crystal & symmetry & case & theory & remark & result \\
\hline
Fe2Al3 & P-3m1 & fixed Fe2Ga3 cell & DFT-r2SCAN & - & mean distance to the nearest neighbour 2.404 Å; mean distance from the Al site to its first shell of neighbours 2.692 Å \\
D022 VPd3 & - & +2% (001) biaxial strain, out-of-plane dimension fixed & DFT-r2SCAN & - & mean distance to the nearest neighbour 2.767 Å; shortest distance from V to its first shell of neighbours 2.767 Å; longest distance from V to its first shell of neighbours 2.781 Å \\
CaGaAlSe2S2 & P21 & +1.6% (010) biaxial strain, out-of-plane dimension fixed & DFT-r2SCAN & - & mean distance to the nearest neighbour 2.395 Å; longest distance from Ga to its first shell of neighbours 2.446 Å \\
Au3Pd2In & P-6m2 & fixed Au3Ag2In cell & DFT-PBEsol & - & mean distance to the nearest neighbour 2.859 Å; mean distance from the Pd site to its 12 nearest neighbours 2.906 Å \\
Sc3In2Al2N7 & R-3m & +2% biaxial strain in the (0001) plane, other dimensions held & DFT-HSE06 & - & mean distance to the nearest neighbour 2.216 Å; shortest distance from In to its first shell of neighbours 2.293 Å; longest distance from In to its first shell of neighbours 2.318 Å \\
Cs2Al2P2S & C2/m & +2% (001) biaxial strain, out-of-plane dimension fixed & DFT-HSE06 & - & mean distance to the nearest neighbour 2.652 Å; shortest distance from Cs to its first shell of neighbours 3.389 Å; longest distance from Cs to its first shell of neighbours 3.389 Å \\
PtSnTe3S & P3m1 & uniaxially strained by +1% along [11-20], zero transverse strain & r2SCAN+D3(BJ) & - & mean distance to the nearest neighbour 2.727 Å; shortest distance from S to its first shell of neighbours 2.698 Å; longest distance from S to its first shell of neighbours 2.717 Å \\
CoCuSn8 & C222 & fixed CuPtSn8 cell & DFT-r2SCAN & - & mean distance to the nearest neighbour 2.715 Å; mean distance from the Co site to its 8 nearest neighbours 2.706 Å \\
La2Pt & I4/mcm & fixed La2Ni cell & DFT-r2SCAN & - & mean distance to the nearest neighbour 3.059 Å; mean distance from the Pt site to its 10 nearest neighbours 3.100 Å \\
Cu3Au-type NiPt3 & - & - & DFT-r2SCAN & - & mean distance to the nearest neighbour 2.724 Å; lattice constant a 3.852 Å; mean distance from the Ni site to its 12 nearest neighbours 2.724 Å \\
Au2HPS4 & P1 & +3% (001) biaxial strain, out-of-plane dimension fixed & DFT-r2SCAN & - & mean distance to the nearest neighbour 1.945 Å; shortest distance from H to its first shell of neighbours 1.352 Å; longest distance from H to its first shell of neighbours 1.352 Å \\
Ga6N2P3As & P3m1 & +3% biaxial strain in the (0001) plane, other dimensions held & DFT-r2SCAN & - & mean distance to the nearest neighbour 2.199 Å; shortest distance from N to its first shell of neighbours 1.951 Å; longest distance from N to its first shell of neighbours 2.242 Å \\
ordered In0.5Al0.5Bi & Pmmn & fixed InAlSb2 cell & DFT-PBEsol & - & mean distance to the nearest neighbour 2.929 Å; mean distance from the Bi site to its 8 nearest neighbours 3.079 Å \\
ScPt2 & I4/mmm & - & DFT-r2SCAN & doubtful & mean distance to the nearest neighbour 2.770 Å \\
zincblende CdSe & F-43m & uniaxially strained by -2.4% along [111], zero transverse strain & DFT-r2SCAN & - & mean distance to the nearest neighbour 2.633 Å; shortest distance from Se to its first shell of neighbours 2.633 Å; longest distance from Se to its first shell of neighbours 2.639 Å \\
GeAs2Te4 & R-3m & uniaxially strained by -3.6% along [1-100], zero transverse strain & r2SCAN+rVV10 & - & mean distance to the nearest neighbour 2.823 Å; shortest distance from Te to its first shell of neighbours 2.776 Å; longest distance from Te to its first shell of neighbours 2.976 Å \\
AgGa4AlS8 & P-42m & fixed AgGa4AlSe8 cell & DFT-HSE06 & - & mean distance to the nearest neighbour 2.328 Å; mean distance from the S site to its 3 nearest neighbours 2.403 Å \\
HgCdC4N4S4 & I-4 & uniaxially strained by +3% along [100], zero transverse strain & DFT-r2SCAN & - & mean distance to the nearest neighbour 1.476 Å; shortest distance from N to its first shell of neighbours 1.167 Å; longest distance from N to its first shell of neighbours 1.167 Å \\
Ni3Co & Pm-3m & fixed Ni3Sn cell & DFT-r2SCAN & - & mean distance to the nearest neighbour 2.608 Å; mean distance from the Co site to its 12 nearest neighbours 2.608 Å \\
SrMgAg2In2 & P-3m1 & sheared by +3% between the [1-100] and [0001] axes & DFT-r2SCAN & - & mean distance to the nearest neighbour 2.919 Å; shortest distance from Ag to its first shell of neighbours 2.760 Å; longest distance from Ag to its first shell of neighbours 3.073 Å \\
K2NaInF6 & I4/m & fixed Rb2NaInF6 cell & DFT-PBEsol & - & mean distance to the nearest neighbour 2.242 Å; mean distance from the K site to its 12 nearest neighbours 3.085 Å \\
GaAsS4 & I-4 & fixed AlAsS4 cell & DFT-r2SCAN & - & mean distance to the nearest neighbour 2.197 Å \\
hexagonal BN & - & sheared by +4.5% between the [0001] and [1-100] axes & r2SCAN+rVV10 & - & mean distance to the nearest neighbour 1.444 Å; shortest distance from N to its first shell of neighbours 1.444 Å; longest distance from N to its first shell of neighbours 1.444 Å \\
alpha-CuInSe2 & - & uniaxially strained by +1.6% along [110], zero transverse strain & DFT-r2SCAN & - & mean distance to the nearest neighbour 2.483 Å; shortest distance from Cu to its first shell of neighbours 2.434 Å; longest distance from Cu to its first shell of neighbours 2.441 Å \\